First-principles data

When the band of the bend of OH bonded to Hf and Si (the lower in wavenumber of 2 such; one mode per cell) at the reacting site before the step Hf-O-H* + SiH(NMe2)3 → Hf-O-SiH(NMe2)2* + HNMe2 (earlier: HfCl4 binds at O-H and loses Cl as HCl, then H2O replaces the grafted group's Cl with OH, releasing HCl (three times)) on α-cristobalite SiO2(101) with a single-silanol density of 4.9 nm⁻² (1.6 nm² supercell) is calculated with r2SCAN+rVV10 (remark: not checked against measurements; less sure, as it couples to atoms that were held), the IR band intensity per simulation cell (electric field along the surface normal) is 16 km/mol.
We ran binary-encounter-Bethe (BEB) theory on G0W0 levels//ωB97X-D3(BJ) on gaseous La(iPr-fmd) (name: (N,N'-diisopropylformamidinato)lanthanum) (remark: not checked against measurements; a ground state's spin is unsure) and found that its electron-impact ionization rate constant (Maxwellian EEDF, Te = 2 eV) is 1.1e-14 m³/s, its electron-impact ionization rate constant (Maxwellian EEDF, Te = 3 eV) is 3.5e-14 m³/s, its electron-impact ionization rate constant (Maxwellian EEDF, Te = 5 eV) is 1e-13 m³/s and its electron-impact ionization rate constant (Maxwellian EEDF, Te = 10 eV) is 3.3e-13 m³/s.
When Li interstitial at the (111) coherent twin boundary in GaP [F-43m] (rotation-type twin, total supercell charge +1) is calculated with r2SCAN (VASP) (remark: a relaxation didn't converge), the QTAIM charge of Li at the energetically most favorable site in the fault is 0.9 e, the distance from Li to its nearest P neighbour at the most energetically favourable site in the fault is 2.398 Å, the Bader charge on Li in the bulk-like region far from the fault is 0.9 e and the shortest Li–P bond length far from the fault is 2.399 Å.
We ran r2SCAN meta-GGA on interstitial N next to interstitial N in wurtzite GaN [P63mc] (charge +1, C1 symmetry, local vibrational mode: the 2nd highest of 7, shared by the defect's N and N) and found that its ω_harm is 1192 cm-1, its harmonic frequency with ¹⁵N substituted for ¹⁴N at both N atoms of the defect is 1160 cm-1 and its vibrational frequency in the harmonic approximation with an N at 1.40 Å from the defect's N labeled as ¹⁵N rather than ¹⁴N is 1185 cm-1.
When Ca on Al's site next to Ge on Al's site in wurtzite AlN [P63mc] (charge -1, spin 1/2, about C1 symmetry, nucleus: Ge with 4 N at 1.88 to 2.01 Å, part of the defect and with the most spin) is calculated with r2SCAN on HSE06 geometries (remark: this charge is never the stable one; the isotropic part lacks core polarization), the ⁷³Ge isotropic HF parameter a is -476 MHz and the ⁷³Ge dipolar hyperfine constant T (A∥ = a_iso + 2T) is -10.0 MHz.
When the band of the twist of CH2 bonded to C and three Mo (mixed with the rock of CH3 bonded to C; antisymmetric deformation of CH3 bonded to C; one mode per cell) at the reacting site before the step Et* + H* → C2H6 (earlier: C2H6 dissociates at a bond to H) on Mo(110) with no preadsorbed species (1.1 nm² supercell) is calculated with r2SCAN+rVV10 (remark: such values missed their lab check in r2SCAN+rVV10), the harmonic vibrational wavenumber ν̃ is 1164 cm-1 and the harmonic frequency ω of the deuterated analog (D for H) is 897 cm-1.
We ran r2SCAN meta-GGA on H solute at the CSL-matched Cu(111)‖Mo(110) interface (most favorable interstitial site, one solute per 1.11 nm² of interface, 10:8 coincidence of surface cells, twist angle 5.3°, in-plane strains of 0.3% and -1.7% in Mo) (remark: not checked against measurements; an idealized interface, with no sites tried inside the Mo) and found that its segregation energy from interstitial solution in bulk copper (negative when the solute is bound) is -0.42 eV.
We ran rev-vdW-DF2 on the band of the antisymmetric Ge-H stretch of GeH2 bonded to two Ge (one mode per cell) at the reacting site after the step Ge2H6(g) → Ge2H5* + H* (at the two atoms of one dimer (bare Ge and bare Ge)) on Si(001)-2×1 with all other surface sites capped by H (2.4 nm² supercell) (remark: not checked against measurements; the product may have lower forms) and found that its IR band intensity per simulation cell (electric field along the surface normal) is 5.3 km/mol.